Within optB88-vdW, an ultrathin sheet of rhombohedral CuScAsCl (space group R3m, No. 160) (N = 2 layers) (remark: doubtful) is found to have a vacuum work function of 3.9 eV. Within DFT-r2SCAN, a neutral bromine vacancy in a sheet of CuBr2 (cupric bromide) (36-site supercell) (remark: doubtful: the cells may be in different spin or electronic states, so their differences needn't come from the stated change) is found to have a vacuum work function of 6.2 eV. The (010) face of orthorhombic TaNb5P6 (space group Imm2, No. 44) (thickness t = 10.0 Å) was studied in DFT-PBE, where its vacuum work function equals 4.6 eV. Within DFT-PBEsol, the (100) face of tetragonal YMnSi (space group P4/nmm, No. 129) (thickness t = 5.8 Å) is found to have a vacuum work function of 3.4 eV. Within DFT-PBEsol, the (100) face of monoclinic RuCoGeSi (space group P21, No. 4) (thickness t = 13.9 Å) is found to have a vacuum work function of 4.4 eV. The (001) face of B20 osmium monosilicide (thickness t = 7.2 Å) was studied in vdW-DF2, where its vacuum work function equals 4.9 eV. The (001) surface of B20 NiSi (space group P213) (4.5 Å film) was studied in DFT-r2SCAN, where its vacuum work function equals 4.8 eV. Measurements on NiSi (Pnma) find a work function of 4.84 eV (approximate value). A (001)-oriented film of AuO2 (gold dioxide) (~7 Å thick) was studied in revPBE, where its vacuum work function equals 6.2 eV. The (110) face of tetragonal WMoN (space group I41md, No. 109) (thickness t = 4.5 Å) was studied in DFT-PBE, where its vacuum work function equals 3.8 eV. Within DFT-PBE, an ultrathin sheet of monoclinic HfTaSe4 (space group C2/m, No. 12) (number of layers: 1) is found to have a vacuum work function of 4.8 eV. Within DFT-PBE, the (110) face of tetragonal TaWO4 (space group I41md, No. 109) (thickness t = 7.4 Å) is found to have a vacuum work function of 4.8 eV. The (100) face of tetragonal Ru3Ga (space group I4/mmm, No. 139) (thickness t = 7.4 Å) was studied in rev-vdW-DF2, where its vacuum work function equals 5.1 eV. Within optB88-vdW, the (010) surface of Hf2NiCu (space group Amm2) (6.4 Å film) is found to have a vacuum work function of 3.8 eV. Within WC, the (11-20) face of trigonal Al2Ni (space group P-3m1, No. 164) (thickness t = 9.7 Å) is found to have a vacuum work function of 4.4 eV. The (11-20) surface of W2MoTaN4 (space group P3m1) (5.8 Å film) was studied in DFT-r2SCAN, where its vacuum work function equals 4.1 eV. The (001) face of tetragonal YCrO4 (yttrium chromate(V)) (space group I41/a, No. 88) (thickness t = 11.1 Å) was studied in DFT-PBEsol, where its vacuum work function equals 4.8 eV.